DFT results

We ran r²SCAN, of the electrons alone, at long wavelengths on BaZn3O4 [Cmc2_1] and found that its birefringence is 0.023 and its index of refraction is 2.047. We ran r²SCANh, of the electrons alone, at long wavelengths on ZnTa2O6 [P4_22_12] and found that its birefringence is 0.044 and its index of refraction is 2.180. We ran r²SCAN, of the electrons alone, at long wavelengths on LaGa2AlN4 [P3121] and found that its birefringence is 0.062 and its index of refraction is 2.468. We ran HSE06, of the electrons alone, at long wavelengths on ZnTaNbO6 [P4_2nm] and found that its birefringence is 0.078 and its index of refraction is 2.225. When GeSi2O6 [C2] is calculated with r²SCAN, of the electrons alone, at long wavelengths, the birefringence is 0.018 and the index of refraction is 1.595. When KNa2PO4 [Pna21] is calculated with r²SCAN, of the electrons alone, at long wavelengths, the birefringence is 0.009 and the index of refraction is 1.513. When calcite-type AlBO3 [R-3c] is calculated with r²SCAN, of the electrons alone, at long wavelengths, the birefringence is 0.073 and the index of refraction is 1.743. When 3C-SiC [F-43m] is calculated with r²SCANh, of the electrons alone, at long wavelengths, the birefringence is 0.000 and the index of refraction is 2.518. Experimentally, SiC (F-43m) has a refractive index of 2.7 (3C, 300 K). Experimentally, SiC (moissanite, P63mc) has a size of the birefringence of 0.043 (synthetic). We ran r²SCAN, of the electrons alone, at long wavelengths on Ba2WO5 [Cmc2_1] and found that its birefringence is 0.095 and its index of refraction is 1.900. When KYSnS4 [P-1] is calculated with HSEsol, of the electrons alone, at long wavelengths, the birefringence is 0.510 and the index of refraction is 2.126. When Cu2Ti3Nb2O12 [C2] is calculated with HSE06, of the electrons alone, at long wavelengths, the birefringence is 0.105 and the index of refraction is 2.206. We ran HSEsol, of the electrons alone, at long wavelengths on CsHgBSe3 [Cmcm] and found that its birefringence is 0.636 and its index of refraction is 2.038. We ran r²SCANh, of the electrons alone, at long wavelengths on MgGa(CN2)2F [P-1] and found that its birefringence is 0.468 and its index of refraction is 1.781. When CaLuB3O7 [Cmm2] is calculated with r²SCAN, of the electrons alone, at long wavelengths, the birefringence is 0.050 and the index of refraction is 1.817. We ran r²SCANh, of the electrons alone, at long wavelengths on YTiTaO6 [P2/m] and found that its birefringence is 0.248 and its index of refraction is 2.088. When LiCuAl7O14H5 [R3m] is calculated with r²SCAN, of the electrons alone, at long wavelengths, the birefringence is 0.028 and the index of refraction is 1.811.